{"compound": "BeCu2Se4Sn", "space_group": "I-4, tetragonal", "method": "r2SCAN", "mean Bader atomic volume of copper [Å³]": 15.2, "mean Bader atomic volume of beryllium [Å³]": 2.5, "mean Bader atomic volume of tin [Å³]": 21.2, "mean Bader atomic volume of selenium [Å³]": 29.5}
{"compound": "NbPt6Al", "space_group": "P4/mmm", "method": "r2SCAN", "mean Bader atomic volume of niobium [Å³]": 11.4, "mean Bader atomic volume of platinum [Å³]": 17.5, "mean Bader atomic volume of aluminum [Å³]": 5.7}
{"compound": "K3Te6U2V", "space_group": "C2/m, monoclinic", "method": "r2SCAN+rVV10", "mean Bader atomic volume of potassium [Å³]": 22.3, "mean Bader atomic volume of uranium [Å³]": 23.6, "mean Bader atomic volume of vanadium [Å³]": 14.6, "mean Bader atomic volume of tellurium [Å³]": 47.1}
{"compound": "Ba2Sr2Bi2Se", "space_group": "I4/mmm", "method": "r2SCAN+rVV10", "mean Bader atomic volume of barium [Å³]": 35.5, "mean Bader atomic volume of strontium [Å³]": 21.0, "mean Bader atomic volume of bismuth [Å³]": 72.4, "mean Bader atomic volume of selenium [Å³]": 34.7}
{"compound": "Nb4Se8Si", "space_group": "R3m, rhombohedral", "method": "r2SCAN", "mean Bader atomic volume of niobium [Å³]": 14.5, "mean Bader atomic volume of silicon [Å³]": 11.1, "mean Bader atomic volume of selenium [Å³]": 27.2}
{"compound": "potassium tetrachlorogallate", "space_group": "Pnma, orthorhombic", "method": "r2SCAN+rVV10", "mean Bader atomic volume of potassium [Å³]": 22.8, "mean Bader atomic volume of gallium [Å³]": 10.6, "mean Bader atomic volume of chlorine [Å³]": 33.9}
{"compound": "La2MgZn3", "space_group": "P-3m1, trigonal", "method": "r2SCAN", "mean Bader atomic volume of lanthanum [Å³]": 24.7, "mean Bader atomic volume of magnesium [Å³]": 8.7, "mean Bader atomic volume of zinc [Å³]": 28.2}
{"compound": "Br2Cl2Cs2Pd", "space_group": "Cmmm, orthorhombic", "method": "r2SCAN+rVV10", "mean Bader atomic volume of cesium [Å³]": 37.6, "mean Bader atomic volume of palladium [Å³]": 24.7, "mean Bader atomic volume of bromine [Å³]": 39.0, "mean Bader atomic volume of chlorine [Å³]": 31.8}